Simulation summary

gas-phase dissociative electron attachment e⁻ + Mo(tBu)F5 → MoF5 + tBu⁻ by PBE0-D3(BJ)//ωB97X-D3(BJ) (remark: not checked against measurements) → thermodynamic energy threshold E<sub>thr</sub> at 0 K 1.09 eV
gas-phase dissociative electron attachment e⁻ + Ti(NH2)(NMe2) → Ti(NH2) + NMe2⁻ by CCSD(T)//ωB97X-D3(BJ) (remark: not checked against measurements; a structure keeps a stray imaginary mode) → thermodynamic energy threshold E<sub>thr</sub> at 0 K 3.30 eV
gas-phase ion-pair formation e⁻ + GaH(OEt) → Ga(OEt)⁺ + H⁻ + e⁻ by B2GP-PLYP-D3(BJ)//ωB97X-D3(BJ) (remark: not checked against measurements) → thermodynamic energy threshold E<sub>thr</sub> at 0 K 9.45 eV
reaction GaCl<sub>3</sub>(AsH<sub>3</sub>)(g) + e⁻ → GaCl<sub>2</sub>(AsH<sub>3</sub>)⁺(g) + Cl(g) + 2e⁻ by r2SCAN-D4//ωB97X-D3(BJ) (remark: not checked against measurements) → thermodynamic energy threshold E<sub>thr</sub> at 0 K 11.10 eV